Task: estimate the r2SCAN result for the Si-N pair (Si_Hf–N_O) in o-HfO₂ (#29) (charge +1, at a 3-fold site of O, C1 symmetry, atom: the defect's N, with 1 O, 1 Si and 1 Hf as neighbours).
Answer: Einstein frequency along the stiffest axis (all other atoms fixed) 758 1/cm, middle principal Einstein frequency of the atom with the rest of the lattice held fixed 542 1/cm and lowest principal Einstein frequency of the atom with the rest of the lattice held fixed 321 1/cm